Calculations on PtMnAs (110) in #216 (8.4 Å film) with PBEsol yield a density of states within about 0.2 eV of the Fermi level of 0.393 states/eV per atom, a spin polarisation near the Fermi level of 54.58 % and a largest spin moment on one atom of 3.795 μB. Calculations on NbTaHfC₃ (010) in #44 (11.2 Å film) with r²SCAN+D3(BJ) yield a density of states within about 0.2 eV of the Fermi level of 0.379 states/eV per atom. With PBE, we obtain for ordered NiGe₀.₅Si₀.₅ (001) in #4 (4.6 Å film) a density of states within about 0.2 eV of the Fermi level of 0.417 states/eV per atom. With PBEsol, we obtain for Au₂Nb₃ (001) in #139 (15.1 Å film) (remark: doubtful: the k-mesh, or the interpolation on it, may be too coarse) a density of states within about 0.2 eV of the Fermi level of 0.784 states/eV per atom. Calculations on NaBa3N in P63/mmc with PBEsol yield a density of states within about 0.2 eV of the Fermi level of 0.776 states/eV per atom. Calculations on the (0001) surface of Zr2Ta3 in R-3m (4.9 Å film) with PBEsol yield a density of states within about 0.2 eV of the Fermi level of 1.898 states/eV per atom. With PBE, we obtain for MoWNb in #42 a density of states within about 0.2 eV of the Fermi level of 0.473 states/eV per atom and a mean Fermi velocity of 8.253 10⁵ m/s. With r2SCAN, we obtain for Mo₂VGeSi₅ (010) in #8 (9.0 Å film) a density of states within about 0.2 eV of the Fermi level of 0.489 states/eV per atom, a spin polarisation near the Fermi level of 1.07 % and a largest spin moment on one atom of 1.572 μB. With PBEsol, we obtain for Cu₂Ag in #164 a density of states within about 0.2 eV of the Fermi level of 0.291 states/eV per atom and a mean Fermi velocity of 11.12 10⁵ m/s. Calculations on a (010) film of TaW (about 9 Å thick ({110} on the underlying cubic axes), with Nb for the outermost Ta) with PBE yield a density of states within about 0.2 eV of the Fermi level of 0.793 states/eV per atom. With PBEsol, we obtain for GaFe (110) in #221 (6.1 Å film) a density of states within about 0.2 eV of the Fermi level of 1.157 states/eV per atom, a spin polarisation near the Fermi level of -57.85 % and a largest spin moment on one atom of 1.948 μB. With PBE, we obtain for NaCl-type InTe a density of states within about 0.2 eV of the Fermi level of 0.456 states/eV per atom. With PBE, we obtain for the (001) surface of rock-salt LuBi in Fm-3m (12.4 Å film) a density of states within about 0.2 eV of the Fermi level of 0.126 states/eV per atom. With WC, we obtain for the (110) surface of CoAu in P4/mmm (9.8 Å film) a density of states within about 0.2 eV of the Fermi level of 1.429 states/eV per atom, a spin polarisation near the Fermi level of -79.12 % and a largest spin moment on one atom of 1.909 μB. Calculations on Sn₃Pt₂ (0001) in #194 (13.0 Å film) with PW91 yield a density of states within about 0.2 eV of the Fermi level of 0.424 states/eV per atom. Calculations on WNb (010) in #67 (6.9 Å film) with WC yield a density of states within about 0.2 eV of the Fermi level of 1.004 states/eV per atom. With r2SCAN, we obtain for Ni₂YB₂C (100) in #139 (3.5 Å film) a density of states within about 0.2 eV of the Fermi level of 0.512 states/eV per atom. With PBE, we obtain for CdNiSb₄ (001) in #14 (9.9 Å film) (remark: doubtful) a density of states within about 0.2 eV of the Fermi level of 0.488 states/eV per atom. With PBEsol+D3(BJ), we obtain for ordered Ga₀.₂₅Al₀.₇₅ (100) in #11 (6.6 Å film) a density of states within about 0.2 eV of the Fermi level of 0.415 states/eV per atom. With PBE, we obtain for the (001) surface of FeB-type YNi in Pnma (10.8 Å film) a density of states within about 0.2 eV of the Fermi level of 0.637 states/eV per atom. Calculations on Ga₄PtRhLi₂ in #166 with r2SCAN yield a density of states within about 0.2 eV of the Fermi level of 0.318 states/eV per atom. With PBEsol, we obtain for TlNi₂S₂ (100) in #139 (7.4 Å film) a density of states within about 0.2 eV of the Fermi level of 0.975 states/eV per atom. With PBE, we obtain for VTiO₄ (100) in #113 (6.9 Å film) (remark: doubtful) a density of states within about 0.2 eV of the Fermi level of 0.275 states/eV per atom and a spin polarisation near the Fermi level of 85.23 %. Calculations on the (0001) surface of Cu2Al3 in P-3m1 (10.0 Å film) with PW91 (remark: doubtful) yield a density of states within about 0.2 eV of the Fermi level of 0.369 states/eV per atom. With PW91, we obtain for L12 Ag3Au in Pm-3m a density of states within about 0.2 eV of the Fermi level of 0.276 states/eV per atom. With LDA (VWN), we obtain for rock-salt InN (001) (9.3 Å film) a density of states within about 0.2 eV of the Fermi level of 0.182 states/eV per atom. Calculations on the (110) surface of PdSn4 in Ccce (8.4 Å film) with r2SCAN yield a density of states within about 0.2 eV of the Fermi level of 0.390 states/eV per atom. Calculations on ordered Hf₀.₅Ti₀.₅Si (010) in #11 (5.6 Å film) with PBEsol yield a density of states within about 0.2 eV of the Fermi level of 0.527 states/eV per atom. Calculations on SnCuP₂ (110) in #122 (3.9 Å film) with LDA yield a density of states within about 0.2 eV of the Fermi level of 0.620 states/eV per atom. With PBE, we obtain for NiPtGeSi in #11 a density of states within about 0.2 eV of the Fermi level of 0.374 states/eV per atom. With r2SCAN, we obtain for SnPdAg₂ (112̄0) in #156 (9.2 Å film) (remark: doubtful) a density of states within about 0.2 eV of the Fermi level of 0.371 states/eV per atom. With PBE, we obtain for MnP-type NiSi (001) (13.8 Å film) a density of states within about 0.2 eV of the Fermi level of 0.402 states/eV per atom.